{"formula": "Li3PSe4", "sg": "#31", "case": "-2.4% (010) biaxial strain", "xc": "HSE06", "remark": "doubtful", "orientationally averaged effective hole mass (harmonic average) [m_0]": 1.283}
{"formula": "Ge2Bi2Se5", "sg": "Cm", "xc": "MGGAC", "orientationally averaged effective hole mass (harmonic average) [m_0]": 0.426}
{"formula": "Pb4CdSe3Te2", "sg": "#166", "xc": "PBEsol", "orientationally averaged effective hole mass (harmonic average) [m_0]": 0.234}
{"formula": "C5H10N10O2", "sg": "#2", "case": "at 2 GPa", "xc": "LDA", "remark": "doubtful", "orientationally averaged effective hole mass (harmonic average) [m_0]": 6.377}